Fe2MnNi in P2/m
functional: MACE-MPA-0 (machine-learned potential)
remark: not the ground state
energy of formation: 0.05 eV/atom

ordered Sc$_{0.8}$In$_{0.2}$N in C2/m
functional: PET-OMat-S+D3(BJ) (machine-learned potential)
energy of formation: -1.67 eV/atom

EuCo$_9$In$_2$ in P4/mbm
functional: PBE+U
energy of formation: 0.05 eV/atom

PbSiAs2 in P3m1
functional: PET-MAD-S 1.6 (machine-learned potential)
remark: doubtful: it includes the strain energy of another functional's geometry
energy of formation: 0.03 eV/atom

ordered Hg$_{0.25}$Cd$_{0.75}$S$_{0.5}$Se$_{0.5}$ in Pmm2
functional: PET-MAD-S 1.6+D3(BJ) (machine-learned potential)
energy of formation: -0.66 eV/atom

ordered Al$_{0.25}$Sc$_{0.5}$In$_{0.25}$N in I4/mmm
functional: MACE-MPA-0 (machine-learned potential)
energy of formation: -1.12 eV/atom

Sn$_4$CGe$_3$ in Amm2
functional: PET-OMat-S (machine-learned potential)
energy of formation: 0.36 eV/atom

V$_3$N$_5$ in Cmcm
functional: revPBE
energy of formation: -0.67 eV/atom

Dy3Ni2Si3 in Cmcm
functional: PBE
energy of formation: -0.82 eV/atom

TaNbTe$_5$ in Pm
functional: PBE
energy of formation: -0.02 eV/atom

ScGaSb$_2$ in R-3m
functional: PW91
energy of formation: -0.30 eV/atom

NiAs-type VS
functional: PBEsol
energy of formation: -1.06 eV/atom
measured: formation enthalpy -188 kJ/mol (B8, 298 K)

ordered ZnSn$_{0.5}$Ge$_{0.5}$O$_3$ in R3
functional: PBEsol
energy of formation: -1.59 eV/atom

B1 SrSe
functional: LAK
energy of formation: -2.31 eV/atom
measured: formation enthalpy -385.8 kJ/mol (298 K)

Li$_4$PbO$_4$ in Cmcm
functional: PBE
remark: doubtful: it includes the strain energy of another functional's geometry
energy of formation: -1.59 eV/atom

CaTlAlN2 in Cm
functional: PBE
remark: doubtful: it includes the strain energy of another functional's geometry
energy of formation: -0.41 eV/atom

Ga$_4$Br$_7$ in R-3m
functional: PET-MAD-S 1.6 (machine-learned potential)
energy of formation: -0.87 eV/atom

InScAlN3 in P3m1
functional: PBEsol
energy of formation: -1.01 eV/atom

ordered Cd$_{0.5}$Zn$_{0.5}$Cl$_2$ in C2/m
functional: PBE+D3(BJ)
energy of formation: -1.19 eV/atom

Ti3Hf2C2N3 in Imm2
functional: LAK
remark: doubtful: it includes the strain energy of another functional's geometry
energy of formation: -1.50 eV/atom

ordered Sn$_{0.8}$Ge$_{0.2}$SSe in P3m1
functional: r2SCAN+rVV10
remark: doubtful: it includes the strain energy of another functional's geometry
energy of formation: -0.44 eV/atom

WSn2ReS8 in P3m1, no. 156
functional: PET-MAD-S 1.6 (machine-learned potential)
remark: doubtful: it includes the strain energy of another functional's geometry
energy of formation: -0.33 eV/atom

PbSrSn$_2$O$_6$ in P4/mmm
functional: PBE
energy of formation: -1.73 eV/atom

ordered Sn$_{0.25}$Ge$_{0.125}$Si$_{0.625}$ in Cm
functional: PBEsol
energy of formation: 0.11 eV/atom

CuCo$_2$AuSn$_2$ in P-3m1
functional: PBE
energy of formation: 0.11 eV/atom

Mg$_4$Zn$_3$O$_7$ in R-3m, R-3m chemical order, 14% hetero-pairs
functional: MACE-MPA-0 (machine-learned potential)
energy of formation: -2.23 eV/atom

LiPbP in P4$_2$/mmc
functional: PBE
energy of formation: -0.17 eV/atom

MnFeNi$_6$ in Pmm2
functional: MACE-MPA-0 (machine-learned potential)
energy of formation: -0.07 eV/atom

ordered PbZr$_{0.5}$Ti$_{0.5}$O$_3$ in P4/mmm
functional: r²SCAN
remark: doubtful: it includes the strain energy of another functional's geometry
energy of formation: -2.63 eV/atom

Sr$_3$HfTi$_2$O$_9$ in P-3m1
functional: PBEsol
energy of formation: -3.34 eV/atom

EuNi$_4$Cd$_2$ in I4/mcm
functional: PBE+U
energy of formation: -0.04 eV/atom

TiNbCN in P4/mmm
functional: rev-vdW-DF2
remark: doubtful: it includes the strain energy of another functional's geometry
energy of formation: -1.23 eV/atom